Computed values

Crystal & Symmetry & Case & Theory & Remark & IP [eV] & experimental value \\
\hline
ScSbSeSTe & - & sheet & HSE06 hybrid DFT & doubtful & 6.53 & - \\
WZ gallium arsenide(10$\bar{1}$0) surface & - & thickness t = 6.9 Å & DFT (PBE) & - & 4.91 & GaAs (F-43m): ionisation energy 5.4 eV \\
Al$_2$PAs(11$\bar{2}$0) surface & R3m & thickness t = 9.9 Å & DFT-LDA & - & 5.66 & - \\
galena (lead sulfide) & - & (001) slab, thickness t = 5.9 Å & DFT (PBE) & - & 4.36 & PbS (Fm-3m): ionisation energy 5 eV (photoemission threshold) \\
GaAlO$_3$(0001) surface & R$\bar{3}$ & thickness t = 4.4 Å & DFT (PBEsol) & - & 5.94 & - \\
HfS$_2$ (hafnium disulfide) & P6$_3$mc & free-standing 2D crystal, 2 ML & r2SCAN+rVV10 & - & 6.63 & - \\
K$_2$PdCl$_6$ (potassium hexachloropalladate(IV)) & Fm$\bar{3}$m & (111) slab, thickness t = 11.5 Å & DFT (PBE) & - & 6.86 & - \\
AlOCl (aluminum oxychloride) & Pmmn & free-standing 2D crystal, 3 ML & PBE+D3 & - & 7.85 & - \\
rutile tin dioxide(100) surface & P4$_2$/mnm & thickness t = 11.9 Å & PBEsol+D3(BJ) & - & 8.06 & SnO2 (P42/mnm): ionisation energy 7.9 eV (valence band maximum relative to vacuum) \\
BeAgGaS$_3$(100) surface & P$\bar{1}$ & thickness t = 14.6 Å & HSE06@PBE & - & 6.83 & - \\
CdScInO$_4$(11$\bar{2}$0) surface & R3m & thickness t = 8.7 Å & r2SCAN meta-GGA & - & 5.64 & - \\
ScAlN2 & P4/mmm & (110) surface, 4.3 Å film & DFT-LDA & - & 3.77 & - \\
Al$_2$NP(11$\bar{2}$0) surface & P3m1 & thickness t = 3.5 Å & r2SCAN meta-GGA & - & 5.97 & - \\
Ga$_3$AlP$_2$As$_2$(010) surface & Cm & thickness t = 7.9 Å & r2SCAN meta-GGA & - & 5.51 & - \\
MgHgSeTe & R3m & (11-20) surface, 6.7 Å film & DFT (PBE) & - & 5.29 & - \\
Cu$_2$InAlO$_4$(10$\bar{1}$0) surface & P$\bar{3}$m1 & thickness t = 13.3 Å & DFT (PBEsol) & - & 4.92 & - \\